orthorhombic Al$_{2}$As$_{2}$GaP(010) surface (Imm2), slab thickness = 6.0 Å; PBE+SOC; CBM depth below vacuum: 4.87 eV